r²SCAN gives P21/c-phase HfO2 with 6.25% of the cation sites taken by Gd and 3.12% of the anion sites taken by F (stress-free, one quasi-random Hf30Gd2O62F2 cell) (remark: not checked against measurements) a smallest of the three pseudocubic lattice parameters of 5.151 Å, a pseudocubic lattice parameter b_pc, with a_pc ≤ b_pc ≤ c_pc of 5.201 Å and a longest pseudocubic lattice parameter of 5.322 Å.
r²SCAN gives tetragonal (P42/nmc) ZrO2 with Ga on 6.25% of the cation sites and compensating vacancies on 1.56% of the O sites (clamped to the polar phase's (111) plane at +1% biaxial strain, in its own lowest orientation, one quasi-random Zr30Ga2O63 cell) (remark: not checked against measurements) a smallest of the three pseudocubic lattice parameters of 5.097 Å, a pseudocubic lattice parameter b_pc, with a_pc ≤ b_pc ≤ c_pc of 5.099 Å and a longest pseudocubic lattice parameter of 5.243 Å.
GGA-PBEsol predicts that monoclinic Hf0.5Zr0.5O2, space group P21/c, doped with aluminum (6.25% of cation sites) and containing 1.56% compensating oxygen vacancies (clamped to the polar phase's (111) plane at +1% biaxial strain, in its own lowest orientation, one quasi-random Hf15Zr15Al2O63 cell) (remark: not checked against measurements; the monoclinic phase is strongly distorted) has a smallest of the three pseudocubic lattice parameters of 5.046 Å, a pseudocubic lattice parameter b_pc, with a_pc ≤ b_pc ≤ c_pc of 5.172 Å and a longest pseudocubic lattice parameter of 5.371 Å.
DFT-LDA predicts that the tetragonal P42/nmc phase of HfO2 with Gd (6.25% of cation sites) and Si (3.12% of cation sites), charge-balanced by vacancies on 1.56% of the O sublattice (stress-free, one quasi-random Hf29Gd2SiO63 cell) (remark: not checked against measurements; the tetragonal cell is distorted, and is tetragonal only on average) has a smallest of the three pseudocubic lattice parameters of 5.031 Å, a pseudocubic lattice parameter b_pc, with a_pc ≤ b_pc ≤ c_pc of 5.063 Å and a longest pseudocubic lattice parameter of 5.102 Å.
HSE gives tetragonal (P42/nmc) Hf0.75Zr0.25O2:La with La at a cation-site fraction of 12.5% and compensating V_O at an O-site fraction of 3.12% (stress-free, one quasi-random Hf21Zr7La4O62 cell) (remark: not checked against measurements; the tetragonal cell is distorted, and is tetragonal only on average; nearer to cubic than to tetragonal) a smallest of the three pseudocubic lattice parameters of 5.154 Å, a pseudocubic lattice parameter b_pc, with a_pc ≤ b_pc ≤ c_pc of 5.171 Å and a longest pseudocubic lattice parameter of 5.175 Å.
r2SCAN+rVV10 predicts that antipolar orthorhombic (Pbca) Hf0.5Zr0.5O2 with Al on 3.12% of the cation sites, Y on 3.12% of the cation sites and compensating vacancies on 1.56% of the O sites (stress-free, one quasi-random Hf15Zr15AlYO63 cell) (remark: not checked against measurements) has a smallest of the three pseudocubic lattice parameters of 5.016 Å, a pseudocubic lattice parameter b_pc, with a_pc ≤ b_pc ≤ c_pc of 5.074 Å and a longest pseudocubic lattice parameter of 5.232 Å.
r2SCAN+rVV10 predicts that P21/c-phase HfO2 with 3.12% of the cation sites taken by Sc and 1.56% of the anion sites taken by F (stress-free, one quasi-random Hf31ScO63F cell) (remark: not checked against measurements) has a smallest of the three pseudocubic lattice parameters of 5.093 Å, a pseudocubic lattice parameter b_pc, with a_pc ≤ b_pc ≤ c_pc of 5.180 Å and a longest pseudocubic lattice parameter of 5.264 Å.
DFT-LDA gives Ti-doped monoclinic Hf0.5Zr0.5O2 (P21/c) with 6.25% of cation sites substituted (clamped to the polar phase's (001) plane at -1% biaxial strain, in its own lowest orientation, one quasi-random Hf15Zr15Ti2O64 cell) (remark: not checked against measurements) a smallest of the three pseudocubic lattice parameters of 4.926 Å, a pseudocubic lattice parameter b_pc, with a_pc ≤ b_pc ≤ c_pc of 5.134 Å and a longest pseudocubic lattice parameter of 5.245 Å.
GGA-PBEsol predicts that Ge-doped monoclinic Hf0.5Zr0.5O2 (P21/c) with 6.25% of cation sites substituted (clamped to the polar phase's (111) plane at 0% biaxial strain, in its own lowest orientation, one quasi-random Hf15Zr15Ge2O64 cell) (remark: not checked against measurements; the monoclinic phase is strongly distorted) has a smallest of the three pseudocubic lattice parameters of 5.054 Å, a pseudocubic lattice parameter b_pc, with a_pc ≤ b_pc ≤ c_pc of 5.155 Å and a longest pseudocubic lattice parameter of 5.382 Å.
GGA-PBEsol gives t-ZrO2 (space group P42/nmc) with 3.12% Sn on cation sites and 3.12% uncompensated V_O per O site (stress-free, one quasi-random Zr31SnO62 cell) (remark: not checked against measurements) a smallest of the three pseudocubic lattice parameters of 5.073 Å, a pseudocubic lattice parameter b_pc, with a_pc ≤ b_pc ≤ c_pc of 5.075 Å and a longest pseudocubic lattice parameter of 5.179 Å.
GGA-PBEsol gives Ge-doped monoclinic ZrO2 (P21/c) with 12.5% of cation sites substituted (stress-free, one quasi-random Zr28Ge4O64 cell) (remark: not checked against measurements; the monoclinic phase is strongly distorted) a smallest of the three pseudocubic lattice parameters of 5.097 Å, a pseudocubic lattice parameter b_pc, with a_pc ≤ b_pc ≤ c_pc of 5.126 Å and a longest pseudocubic lattice parameter of 5.343 Å.
DFT-LDA predicts that Y+Nb co-substituted HfO2 with the tetragonal P42/nmc structure (cation-site fractions: 6.25% Y, 6.25% Nb) (stress-free, one quasi-random Hf28Y2Nb2O64 cell) (remark: not checked against measurements) has a smallest of the three pseudocubic lattice parameters of 5.011 Å, a pseudocubic lattice parameter b_pc, with a_pc ≤ b_pc ≤ c_pc of 5.033 Å and a longest pseudocubic lattice parameter of 5.097 Å.